| compound | case | functional | remark | result |
|---|---|---|---|---|
| wurtzite GaN co-doped with Be (4.17% of cation sites) and Si (4.17% of cation sites) | zero stress, single Ga44Be2Si2N48 SQS, lowest-energy unconstrained switching path found, 48 f.u. reversed | r2SCAN | not checked against measurements | activation barrier for ferroelectric switching 111.7 meV per formula unit |
| Be-doped polar orthorhombic ZrO2 (Pca2₁) with Be on 3.12% of cation sites and charge-compensating vacancies on 1.56% of O sites | (001) film, in-plane biaxial strain -2%, a single quasi-random Zr31BeO63 configuration, best (lowest) unconstrained path found for reversing P in 32 f.u. | LDA | not checked against measurements | activation barrier for ferroelectric switching 10.6 meV per formula unit |
| cation-codoped polar orthorhombic Hf0.5Zr0.5O2 containing La (3.12% of cation sites) and P (3.12% of cation sites) | zero stress, single Hf15Zr15LaPO64 SQS, lowest-energy unconstrained switching path found, 32 f.u. reversed | r2SCAN | not checked against measurements; its saddle is one of uniform reversal | activation barrier for ferroelectric switching 31.1 meV per formula unit |
| cation-codoped polar orthorhombic HfO2 containing Y (12.5% of cation sites) and W (6.25% of cation sites) | stress-free, one Hf26Y4W2O64 SQS, homogeneous ferroelectric reversal, oxygen shifting across the cation planes via the Pbcm phase | LDA | not checked against measurements | activation barrier for ferroelectric switching 166.4 meV per formula unit; energy difference between the reversed and initial states at fixed dopant positions 1.2 meV per formula unit; ½ΔP on switching, c-axis component 69.7 μC/cm² |